Calculated properties

[r²SCAN] TiAlN2 (I41/amd), interstitial Mn, an ordered alloy (remark: not checked against measurements): solution energy (against bulk Mn) = 7.82 eV
[RPBE on rescaled r²SCAN geometries] cubic W (Im3̄m), B interstitial, preferred site, B with 6 W nearest neighbors, B₂H₆ as B source and H₂ as by-product (remark: the same calculation in r2SCAN missed its lab check on heats of solution): solution energy (without zero-point energy) = 2.17 eV, solution energy (with zero-point energy from r2SCAN) = 1.88 eV
[r²SCAN+rVV10] amorphous SiO₂ (OH/Si = 1/6, modeled as Si₃₆O₇₅H₆), one N2 molecule, at the minimum-energy site of one simulation cell, centre 3.08 Å from the closest atom of the guest-free glass, closest contact N···H = 2.91 Å (remark: not checked against measurements; the glass is a bond-switching model): solution energy (from the free gas, negative if bound) = -0.27 eV, zero-point correction to the solution energy = 0.03 eV
[optB86b-vdW on r²SCAN geometries] cubic TiC (Fm3̄m), W on the Ti site (remark: not checked against measurements): solution energy (against bulk W and bulk Ti) = 0.88 eV
[r²SCAN] single Ru impurity atom in H-free SiOC glass with 9% C, q = +1 e, Fermi level in mid-gap, arithmetic mean over the global-minimum sites of the cells (remark: not checked against measurements; the glass is a bond-switching model): solution energy (against bulk Ru) = 4.27 eV, solution energy (against a free Ru atom) = -2.00 eV
[RPBE on r²SCAN geometries] cubic Ir (Fm3̄m), Al on a lattice site (remark: not checked against measurements): solution energy (against bulk Al) = -1.59 eV
[r²SCAN] interstitial Cu in organosilicate glass (SiCOH) with CH₂ making up a quarter of the inter-silicon bridges, q = -1 e, Fermi level in mid-gap, arithmetic mean over the global-minimum sites of the cells (remark: not checked against measurements; the glass is a bond-switching model): solution energy (against bulk Cu) = 3.21 eV, solution energy (against a free Cu atom) = -0.69 eV
[PBE0-D3(BJ) on r²SCAN+rVV10 geometries] carbon-doped oxide (SiCOH) with one CH3 for every three Si (amorphous Si₃₀C₁₀O₅₅H₃₀ model), one HF molecule, at the minimum-energy site of one simulation cell, centre 2.45 Å from the closest atom of the guest-free glass, closest contact H···O = 1.64 Å (remark: not checked against measurements; the glass is a bond-switching model): solution energy (from the free gas, negative if bound) = -0.43 eV
[rev-vdW-DF2 on r²SCAN+rVV10 geometries] amorphous SiO2 of ordinary density, built by bond switching, one triplet O2 molecule, at one cell's lowest site, centred 3.25 Å from the nearest atom of the undisturbed glass, closest contact O to O 3.19 Å (remark: not checked against measurements; the glass is a bond-switching model; the search can miss sites where the gas takes an electron or reacts): solution energy (from the free gas, negative if bound) = -0.26 eV
[PBE0-D3(BJ) on r²SCAN+rVV10 geometries] non-crystalline silicon oxycarbide containing 9 atom % C but no H (simulation cell Si₄₂C₁₀O₆₄), one HF molecule, at the minimum-energy site of one simulation cell, centre 2.62 Å from the closest atom of the guest-free glass, closest contact H···O = 1.69 Å (remark: not checked against measurements; the glass is a bond-switching model; for the intact gas, which may also react with the glass): solution energy (from the free gas, negative if bound) = -0.43 eV
[rev-vdW-DF2 on r²SCAN+rVV10 geometries] methyl-terminated OSG (SiCOH) with Me/Si ≈ 0.67 (Si₂₇C₁₈O₄₅H₅₄ cell), one H2 molecule, site of lowest insertion energy in one supercell, nearest atom of the unperturbed glass 2.75 Å from its center, tightest contact H–H 2.59 Å (remark: not checked against measurements; the glass is a bond-switching model): solution energy (from the free gas, negative if bound) = -0.11 eV
[DD-PBE0 on r²SCAN geometries] a-SiO₂ with one OH per six Si and one extra Cu atom, q = -1 e, Fermi level in mid-gap, arithmetic mean over the global-minimum sites of the cells (remark: not checked against measurements; the glass is a bond-switching model): solution energy (against a free Cu atom) = 1.10 eV
[r²SCAN] orthorhombic TiSi₂ (Fddd), N interstitial, energetically preferred site, N with 2 Si and 1 Ti neighbors, NH₃ as the N source, H₂ released (remark: not checked against measurements): solution energy (without zero-point energy) = 1.56 eV, solution energy (with zero-point energy) = 1.15 eV
[r²SCAN+rVV10] amorphous SiOCN with 11% H (modelled as Si40O40N18C10H14), one Xe atom, at one cell's lowest site, centred 3.18 Å from the nearest atom of the undisturbed glass, closest contact Xe to H 3.20 Å (remark: not checked against measurements; the glass is a bond-switching model): solution energy (from the free gas, negative if bound) = -0.45 eV, zero-point correction to the solution energy = 0.01 eV
[r²SCAN+rVV10 on r²SCAN geometries] an extra Y atom in organosilicate glass (SiCOH) with two methyl groups to three Si, charge +2, Fermi level at mid-gap, mean over cells' lowest sites (remark: not checked against measurements; the glass is a bond-switching model): solution energy (against bulk Y) = 0.57 eV, solution energy (against a free Y atom) = -3.76 eV
[r²SCAN+rVV10] amorphous Al2O3, one H2O molecule, at one cell's lowest site, centred 2.1 Å from the nearest atom of the undisturbed glass, closest contact H to O 1.37 Å (remark: not checked against measurements; a learned potential made the glass; for the intact gas, which may also react with the glass): solution energy (from the free gas, negative if bound) = -0.73 eV, zero-point correction to the solution energy = 0.12 eV
[PBEsol on r²SCAN geometries] TaSi2 (P6222), interstitial Cu (remark: not checked against measurements): solution energy (against bulk Cu) = 2.56 eV
[r²SCAN] trigonal V₂N (P3̄1m), W on the vanadium site (remark: not checked against measurements): solution energy (against bulk W and bulk V) = 1.43 eV
[r²SCAN] one extra Al atom in phosphosilicate glass whose P:Si atomic ratio is 1:8, q = +1 e, Fermi level in mid-gap, arithmetic mean over the global-minimum sites of the cells (remark: not checked against measurements; the glass is a bond-switching model): solution energy (against bulk Al) = -1.72 eV, solution energy (against a free Al atom) = -5.30 eV
[RPBE on r²SCAN geometries] tetragonal TiTaN₂ (I4₁/amd), Li on the Ta site, alloy with ordered site occupancies (remark: not checked against measurements): solution energy (against bulk Li and bulk Ta) = -1.29 eV
[r²SCAN] added Ru atom in a-WSi₂, initially placed in the largest voids and relaxed, averaged over sites (remark: not checked against measurements; a learned potential made the glass): solution energy (against bulk Ru) = -1.37 eV
[rev-vdW-DF2 on r²SCAN+rVV10 geometries] hydrogenated amorphous silicon nitride (a-SiN:H, 20 at.% H, Si₄₄N₆₂H₂₆ supercell), one CO molecule, at the minimum-energy site of one simulation cell, centre 2.26 Å from the closest atom of the guest-free glass, closest contact C···H = 2.28 Å (remark: not checked against measurements; the glass is a bond-switching model; for the intact gas, which may also react with the glass): solution energy (from the free gas, negative if bound) = 0.04 eV
[r²SCAN+rVV10 on rescaled r²SCAN geometries] hexagonal Ti (P6₃/mmc), F bound to a monovacancy, F coordinated by 5 Ti, vacancy formation energy included, F referenced to gas-phase F₂ (remark: not checked against measurements): solution energy (without zero-point energy) = -2.29 eV, solution energy (with zero-point energy from r2SCAN) = -2.26 eV
[PBE0-D3(BJ) on r²SCAN+rVV10 geometries] a-AlN, one He atom, at the minimum-energy site of one simulation cell, centre 2.09 Å from the closest atom of the guest-free glass, closest contact He···Al = 2.13 Å (remark: not checked against measurements; a learned potential made the glass): solution energy (from the free gas, negative if bound) = 0.59 eV